First-principles data

crystal & case & functional & remark & S$_{gas}$ − S$_{solid}$ at 298 K and 1 bar [J/(mol K)] \\
\hline
solid Fe2(C3H6Se2)(CO)6 (C3H6Se2 has SMILES [Se-]CCC[Se-]) & molecular crystal, space group P21, 2 formula units per primitive cell, an ordered model of a disordered crystal & rev-vdW-DF2 & this method missed its lab check on differences between like compounds; probably too high, as the crystal has no thermal expansion or disorder & 230 \\